Computed values

Task: estimate the B2GP-PLYP-D3(BJ)//ωB97X-D3(BJ) result for the dissociative (e,2e) reaction of gas-phase IrOCl2 leading to neutral IrCl2 and the O⁺ ion (remark: not checked against measurements).
Answer: thermochemical threshold energy at 0 K 18.23 eV

Task: estimate the HSE result for substitutional P on the Al site (P_Al) in α-Al2O3 (charge -3, spin 1/2, about C1 symmetry, nucleus: O with 3 Al at 1.78 to 1.92 Å and 1 P at 1.94 Å, 1.94 Å from the atom with the most spin) (remark: this charge is never the stable one).
Answer: net p spin on the atom (in its PAW sphere) 0.032 electrons

Q: What does r²SCAN give for an O atom (bonded to 2 In and 1 Ga; 3.51 Å from the defect) at an O vacancy holding one H (charge -1; as H on metal; the missing O was bonded to 2 In and 1 Ga; nearest metals In at 2.0 Å, In at 2.0 Å, In at 3.4 Å, In at 3.4 Å and In at 3.5 Å) in amorphous In-Ga-O with In:Ga = 3:1 (remark: such values missed their lab check; a learned potential made the glass; metals trap two of the electrons, and in HSE06 such forms are almost never as stable as charge +1)?
A: The quadrupole coupling C_Q of ¹⁷O is 5.04 MHz and the field-gradient asymmetry η is 0.29.

Q: What does PBE0-D3(BJ)//ωB97X-D3(BJ) give for the gas-phase dissociative ionization e⁻ + Sn(OtBu)2 → Sn(OtBu)⁺ + OtBu + 2 e⁻ (remark: not checked against measurements)?
A: The thermochemical threshold energy at 0 K is 9.67 eV.

Task: estimate the RPBE result for Cu self-diffusion along the Σ27 (115)[1-10] symmetric tilt grain boundary in fcc Cu (remark: the same calculation in r2SCAN missed its lab check; may depend on the cell's width).
Answer: migration barrier of the Cu self-interstitial (along [55-2]) 0.58 eV

Q: What does detailed balance with unit sticking on optB88-vdW//rev-vdW-DF2 give for the MoO2Cl adsorbate on Mo(321) (remark: the same calculation in rev-vdW-DF2 missed its lab check on binding energies)?
A: The log10 of the desorption rate constant in s⁻¹ (200 °C) is -50.6, the log10 of the desorption rate constant in s⁻¹ (300 °C) is -38.5 and the log10 of the desorption rate constant in s⁻¹ (400 °C) is -30.0.

Task: estimate the r2SCAN+rVV10//rev-vdW-DF2 result for the reaction Mo(N(CH3)2)(NH2)* → Mo(HN(CH3)2)(NH)* on Mo/N-terminated β-Mo2N(001) (remark: the same calculation in rev-vdW-DF2 missed its lab check).
Answer: activation barrier from the adsorbed reactant 2.10 eV

Q: What does r²SCAN give for Y3WB7 [Cmcm] (r2SCAN cell and atomic positions, with b > c > a)?
A: The ballistic conductance per area (across the (001) plane) is 0.0945 ×10¹⁵ S/m², the ballistic conductance per area (across the (100) plane) is 0.128 ×10¹⁵ S/m², the ballistic conductance per area (across the (010) plane) is 0.0975 ×10¹⁵ S/m², the ballistic conductance per area (across the (110) plane) is 0.128 ×10¹⁵ S/m², the ballistic conductance per area (across the (101) plane) is 0.127 ×10¹⁵ S/m² and the ballistic conductance per area (across the (011) plane) is 0.0977 ×10¹⁵ S/m².

Q: What does PBEsol + dilute-defect thermodynamics give for interstitial Al in Al3Li [Pm-3m] (having pushed one Li off its site) (remark: not checked against measurements; defects are too plentiful for the dilute model)?
A: The effective formation energy at low temperature (stoichiometric crystal) is 2.18 eV.

Q: What does HSE give for substitutional Pt on the Si site (Pt_Si) in sinoite (Si2ON2)?
A: The distance from the Pt atom to its nearest neighbour, O (charge +1) is 1.88 Å, the displacement of the Pt atom from the lattice site (charge +1) is 0.28 Å, the distance from the Pt atom to its nearest neighbour, O (charge 0) is 1.95 Å, the displacement of the Pt atom from the lattice site (charge 0) is 0.37 Å, the distance from the Pt atom to its nearest neighbour, O (charge -1) is 1.97 Å and the displacement of the Pt atom from the lattice site (charge -1) is 0.42 Å.

Task: estimate the PBEsol ΔSCF on HSE06 geometries result for an O atom (bonded to 1 Ga at 1.85 Å and 2 Hf at 2.03 to 2.19 Å; 1.2 Å into the amorphous HfO2 from the interface) in a stack of HfO2 on gallium-terminated (001) GaAs (remark: atoms' shifts narrowly missed their lab check; one small model of the interface).
Answer: core-level O 1s binding-energy shift (relative to the mean line inside the amorphous HfO2) 0.04 eV, initial-state part of the O 1s shift (relative to the mean line inside the amorphous HfO2) 0.19 eV and final-state (screening) part of the O 1s shift (relative to the mean line inside the amorphous HfO2) -0.15 eV

Q: What does GGA-PBEsol give for the band of the rock of NH2 bonded to two Ru (one mode per cell) at the reacting site after the step NH3 → NH2* + H* (NH3 dissociates at a bond to H) on bare Ru(0001) (1.0 nm² cell) (remark: not checked against measurements; the product may have lower forms)?
A: The infrared intensity (per cell, field normal to the surface) is 0.0 km/mol.

Task: estimate the B2GP-PLYP-D3(BJ)//ωB97X-D3(BJ) result for the gas-phase dissociation Hf(NMe2)2(OMe) → Hf(NMe2)2 + OCH3 (remark: not checked against measurements).
Answer: bond dissociation energy at 0 K 5.00 eV

Task: estimate the transition-state theory on rev-vdW-DF2//r2SCAN+rVV10 result for the reaction O-H* + Ru(EtCp)2 → O-Ru(EtCp)* + EtCpH (Ru(EtCp)2 = bis(ethylcyclopentadienyl)ruthenium) at a full inhibitor layer of pivalic acid (bound by tBuCOOH + OH* → C5H9O2* + H2O; 0.7 per nm²) on methylated amorphous SiO2 (a model of SiOCH), with 2.8 Si-CH3 and 1.4 OH per nm² (1.45 nm² cell, gas at 10 Pa) (remark: not checked against measurements; one patch of a glass that a learned potential made; the slab may have a lower form; with estimated vibrations).
Answer: log10 of the net rate per site in s⁻¹, ignoring competing reactions (150 °C) -23.6, log10 of the net rate per site in s⁻¹, ignoring competing reactions (250 °C) -18.5 and log10 of the net rate per site in s⁻¹, ignoring competing reactions (350 °C) -15.4

Task: estimate the r2SCAN+rVV10 result for SiMe3(NMe2) adsorbed on TiN(111), with a full layer of O in the places of the next N, and H on one O in three (coverage 1.08 per nm², intact) (remark: an idealized termination).
Answer: net Bader charge on the adsorbate 0.13 e and work function change on adsorption -0.64 eV

Task: estimate the B3LYP-D4/C-PCM result for the third transition state in the aqueous cleavage of the Si-N bond of Si(NH2)3-NHSiH3 (a cluster model of silicon nitride) by H3PO4 with H3O⁺ (3 further explicit waters, etchant at 1 mol/L, its parts already together, associative path; at this point: Si-O forms).
Answer: Si-N distance (bond to the leaving group) 1.706 Å, magnitude of the imaginary frequency 61 cm-1, Si-O distance (forming bond) 2.970 Å and angle between the forming bond and the bond to the leaving group 179 degrees